Simulation summary

Formula	Symmetry	Case	Functional	Remark	Principal ⁹¹Zr hyperfine value (smallest in size) [MHz]	Principal ⁹¹Zr hyperfine value (middle in size) [MHz]	Principal ⁹¹Zr hyperfine value (largest in size) [MHz]
HfZrO4	Pc	La on Zr's site next to interstitial H, polar orthorhombic phase, Hf and Zr in alternate (001) planes, charge -1, spin 1/2, about C1 symmetry, nucleus: Zr with 7 O at 2.12 to 2.38 Å and 1 H at 2.43 Å, with the most spin	HSE06	hardly checked against measurements for such a metal; this charge is never the stable one; much of the isotropic part may be the PAW potential's error; the isotropic part is numerically unsure by about 3 MHz; the orbital term is left out, and may be large; the isotropic part lacks core polarization	56.1	83.1	103
monoclinic ZrO2	P21/c	N on O's site next to Ta on Zr's site, charge -1, spin 1/2, on the O site with 4 Zr at a mean 2.21 Å, about C1 symmetry, nucleus: Zr with 6 O at 2.07 to 2.32 Å and 1 N at 2.19 Å, 3.26 Å from the atom with the most spin	HSE06	hardly checked against measurements for such a metal; the isotropic part is numerically unsure by about 3 MHz; the isotropic part lacks core polarization	10.9	13.0	18.2